Compound; System; Method; Remark; Result
Cl-passivated Ge(111) surface with one Cl bonded to each top-layer Ge; band of the Ge-Cl stretch of Cl bonded to Ge (9 modes per cell), slab model with a cell area of 1.2 nm²; r2SCAN+rVV10; -; "lowest harmonic frequency in the band 401 cm⁻¹; ω_harm (highest mode of the band) 435 cm⁻¹"
alpha-cristobalite SiO2 (101) surface carrying 4.9 × 10¹⁴ single silanols/cm²; "band of the C-C stretch of CH bonded to two C and Hf (mixed with the bend of CH bonded to two C and Hf; the higher in wavenumber of 2 such; 4 modes per cell) at the reacting site after the step O-Hf(C5H5)2Cl* + H2O → O-Hf(C5H5)2(OH)* + HCl (earlier: HfCp2Cl2 binds at O-H and loses Cl as HCl), slab model with a cell area of 1.6 nm²"; r2SCAN+rVV10; "such values missed their lab check in r2SCAN+rVV10; the product may have lower forms"; "lowest harmonic frequency in the band 1393 cm⁻¹; ω_harm (highest mode of the band) 1397 cm⁻¹"
GaN(0001), with OH on three in four of the top Ga atoms and H2O on the rest; "band of the Ga-O stretch of OH bonded to Ga (mixed with the torsion of OH bonded to Ga; 10 modes per cell), 1.0 nm² cell"; r2SCAN+rVV10; the slab has an unscreened polarization field; "lowest harmonic frequency in the band 566 cm⁻¹; ω_harm (highest mode of the band) 633 cm⁻¹; harmonic vibrational wavenumber for light polarised along the surface normal 627 cm⁻¹; band position (harmonic, electric vector parallel to the surface) 592 cm⁻¹"
Ir(111) (clean); "band of the bend of CH bonded to two C and Ir (mixed with the C-C stretch of CH bonded to two C and Ir; the 2nd highest in wavenumber of 5 such; 2 modes per cell) at the reacting site before the step C5H5* + H* → CpH (earlier: CpH dissociates at a bond to H), slab model with a cell area of 1.0 nm²"; r2SCAN+rVV10; such values missed their lab check in r2SCAN+rVV10; "lowest harmonic frequency in the band 1255 cm⁻¹; ω_harm (highest mode of the band) 1277 cm⁻¹"
pristine hexagonal La2O3(0001); "band of the umbrella of CH3 bonded to N (mixed with the antisymmetric deformation of CH3 bonded to N; 2 modes per cell) at the reacting site after the step SiMe3(NMe2) → SiMe3* + NMe2*, slab model with a cell area of 1.2 nm²"; r2SCAN+rVV10; "such values missed their lab check in r2SCAN+rVV10; the product may have lower forms"; "lowest harmonic frequency in the band 1417 cm⁻¹; ω_harm (highest mode of the band) 1442 cm⁻¹"
amorphous Si3N4 with 4.3 NH2 and 4.3 NH per nm²; band of the symmetric C-H stretch of CH3 bonded to Si (3 modes per cell) at the reacting site after the step N-H* + SiMe3(NMe2) → N-SiMe3* + HNMe2, 1.2 nm² cell; r2SCAN+rVV10; "such values missed their lab check in r2SCAN+rVV10; one small patch, and a learned potential made the glass; the product may have lower forms"; "lowest harmonic frequency in the band 2995 cm⁻¹; ω_harm (highest mode of the band) 3008 cm⁻¹"
Rh(111) (clean); "band of the antisymmetric deformation of CH3 bonded to Si (mixed with the umbrella of CH3 bonded to N; 6 modes per cell) at the reacting site after the step SiMe3(NMe2) → SiMe3* + NMe2*, slab model with a cell area of 1.0 nm²"; r2SCAN+rVV10; "such values missed their lab check in r2SCAN+rVV10; the product may have lower forms"; "lowest harmonic frequency in the band 1408 cm⁻¹; ω_harm (highest mode of the band) 1443 cm⁻¹"
Mo(110) (clean); band of the antisymmetric W-F stretch of F bonded to Mo and W (2 modes per cell) at the reacting site after the step WF6 → WF5* + F*, slab model with a cell area of 1.1 nm²; r2SCAN+rVV10; "such values missed their lab check in r2SCAN+rVV10; the product may have lower forms"; "lowest harmonic frequency in the band 502 cm⁻¹; ω_harm (highest mode of the band) 523 cm⁻¹"
hydroxylated bixbyite Y2O3(111) slab carrying 3.1 bridge-bonded OH per nm²; band of the antisymmetric deformation of CH3 bonded to Si (6 modes per cell) at the reacting site after the step O-H* + SiMe3(NMe2) → O-SiMe3* + HNMe2, slab model with a cell area of 1.9 nm²; r2SCAN+rVV10; "such values missed their lab check in r2SCAN+rVV10; the product may have lower forms"; "lowest harmonic frequency in the band 1438 cm⁻¹; ω_harm (highest mode of the band) 1484 cm⁻¹"
Cu(110) (clean); band of the symmetric C-H stretch of CH3 bonded to Si (3 modes per cell) at the reacting site after the step SiMe3(NMe2) → SiMe3* + NMe2*, slab model with a cell area of 1.1 nm²; r2SCAN+rVV10; "such values missed their lab check in r2SCAN+rVV10; the product may have lower forms"; "lowest harmonic frequency in the band 2974 cm⁻¹; ω_harm (highest mode of the band) 2982 cm⁻¹"
bare Ru(0001); "band of the rock of CH3 bonded to C (mixed with the twist of CH2 bonded to C and Zn; wag of CH2 bonded to C and Zn; the 4th highest in wavenumber of 4 such; 2 modes per cell) at the reacting site before the step ZnEt* → Zn* + Et* (earlier: ZnEt2 dissociates at its bond to Et), 1.0 nm² cell"; r2SCAN+rVV10; such values missed their lab check in r2SCAN+rVV10; "lowest harmonic frequency in the band 904 cm⁻¹; ω_harm (highest mode of the band) 936 cm⁻¹"
hydroxylated (0001) surface of α-Al2O3 at a bridging OH coverage of 15.3 nm⁻²; band of the Al-O stretch of OH bonded to two Al (3 modes per cell) at the reacting site after the step O-H* + HfBr4 → O-HfBr3* + HBr, slab model with a cell area of 1.4 nm²; r2SCAN+rVV10; "such values missed their lab check in r2SCAN+rVV10; the product may have lower forms; less sure, as it couples to atoms that were held"; "lowest harmonic frequency in the band 695 cm⁻¹; ω_harm (highest mode of the band) 709 cm⁻¹"
otherwise hydrogen-saturated 2×1 silicon (001) surface; "band of the Si-Cl stretch of Cl bonded to Si (mixed with the antisymmetric Si-C stretch of C bonded to four Si; 2 modes per cell) at the reacting site after the step SiH2Cl2(g) → SiH2Cl* + Cl* (at the two atoms of one dimer (bare Si and bare C)), slab model with a cell area of 2.4 nm²"; r2SCAN+rVV10; "the product may have lower forms; less sure, as it couples to atoms that were held"; "lowest harmonic frequency in the band 512 cm⁻¹; ω_harm (highest mode of the band) 538 cm⁻¹; harmonic vibrational wavenumber for light polarised along the surface normal 522 cm⁻¹; band position (harmonic, electric vector parallel to the surface) 517 cm⁻¹"
4H-SiC(0001), with one OH on each top Si atom; band of the symmetric C-H stretch of CH3 bonded to N (6 modes per cell) at the reacting site after the step O-H* + Hf(NMe2)4 → O-Hf(NMe2)3* + HNMe2, 1.0 nm² cell; r2SCAN+rVV10; "an idealized termination; the product may have lower forms"; "lowest harmonic frequency in the band 2909 cm⁻¹; ω_harm (highest mode of the band) 2950 cm⁻¹"
Al(111) (clean); band of the Al-Cl stretch of Cl bonded to Al and Mo (3 modes per cell) at the reacting site after the step MoOCl4 → MoOCl3* + Cl*, slab model with a cell area of 1.1 nm²; r2SCAN+rVV10; "such values missed their lab check in r2SCAN+rVV10; the product may have lower forms"; "lowest harmonic frequency in the band 317 cm⁻¹; ω_harm (highest mode of the band) 330 cm⁻¹"
(OH + H)/AlN(10-10) at full coverage (one OH atop each surface Al, one H atop each surface N); "band of the Al-O stretch of OH bonded to Al (mixed with the bend of OH bonded to Al; motion of the slab's own bonds; 4 modes per cell) at the reacting site before the step O-H* + HfCl4 → O-HfCl3* + HCl, slab model with a cell area of 0.9 nm²"; r2SCAN+rVV10; -; "lowest harmonic frequency in the band 758 cm⁻¹; ω_harm (highest mode of the band) 793 cm⁻¹"